Computed values

non-crystalline SiO2 with 4.1 surface OH groups per square nanometer, reaction O-H* + Hf(OtBu)4 → O-Hf(OtBu)3* + tBuOH (Hf(OtBu)4 = tetrakis(tert-butoxo)hafnium) at a full inhibitor layer of butylphosphonic acid (bound by BuPO3H2 + OH* → PC4H10O3* + H2O; 3.4 per nm²), less one molecule per cell,, 1.45 nm² cell, gas at 10 Pa by transition-state theory on r2SCAN+rVV10 (remark: not checked against measurements; from a constrained structure, not a true saddle; one patch of a glass that a learned potential made; the separated products may be too high; the slab has a lower form; with estimated vibrations) → log10 of the site-normalized net reaction rate in s⁻¹ at 150 °C, with competing channels neglected -17.5, log10 of the site-normalized net reaction rate in s⁻¹ at 250 °C, with competing channels neglected -15.7, log10 of the site-normalized net reaction rate in s⁻¹ at 350 °C, with competing channels neglected -14.5